According to GGA-PBEsol, HgSn2Pb2S5 (Cm) (+1% biaxial strain in the (001) plane) has a volume of 24.8 Å³ per atom.
At the RS-DDH level, ZnK2Rb2P2 (R-3m) (+1.2% uniaxial strain along [1-100]) shows a calculated band gap of 1.90 eV.
At the r2SCAN meta-GGA level, AgPt6Zr (Cmmm) (Cmmm order) shows a density of states within about 0.4 eV of the Fermi level of 0.779 states/eV per atom and an energy relative to the P4/mmm order of 34.87 meV/atom.
At the r2SCAN meta-GGA level, ordered In0.75Al0.25P (R-3m) (+3% uniaxial strain along [0001], other dimensions held) (remark: doubtful) shows a density of states within about 0.2 eV of the Fermi level of 0.468 states/eV per atom.
According to PET-OMat-S (machine-learned potential), HfMgTe2 (P63/mmc) has a lowest optical phonon at the zone centre (negative if imaginary) of 41.10 cm⁻¹.
At the PBEsol+DMFT level, AlRhCo2 (P4/mmm) shows a largest lasting moment of a d shell in the paramagnet of 0.825 μB, a largest instantaneous moment of a d shell of 1.613 μB and a mass enhancement of the quasiparticles of 2.290.
At the GGA-PBEsol level, L12 Ni3Pt (-1.5% uniaxial strain along [110]) shows a volume of 11.6 Å³ per atom.
According to MACE-MPA-0 (machine-learned potential), ordered Cs0.5Rb0.5LaO2 (P-6m2) has an energy of formation of -2.73 eV per atom.
According to r2SCAN meta-GGA, ordered Sr2Zn0.5Cd0.5Si2OS6 (P-4) (+1% uniaxial strain along [100]) (remark: doubtful) has a hole mass (harmonic mean over directions) of 1.359 m_e.
At the HSE06 hybrid DFT level, Ir2FeMo (P4/mmm) (+2.4% uniaxial strain along [001], other dimensions held) shows a density of states within about 0.2 eV of the Fermi level of 0.412 states/eV per atom, a mean Fermi velocity of 5.094 10⁵ m/s, an energy relative to the unstrained cell of 13.67 meV/atom and a uniaxial stress, positive in tension of 13.51 GPa.
According to r2SCAN meta-GGA, MnAl2 (P4/mmm) (spins parallel) (remark: doubtful) has a net moment of 0.62 μB per atom.
At the r2SCAN meta-GGA level, MgZn3STe3 (Amm2) (-1% uniaxial strain along [100]) shows a calculated band gap of 0.91 eV.